DFT results

DFT-r2SCAN gives Mg3MoO6 (R3) a compression modulus of 150 GPa.